PbGe₃ in #115, (110) in-plane biaxial strain of +1%, no out-of-plane cell relaxation; BLYP; calculated band gap 0.00 eV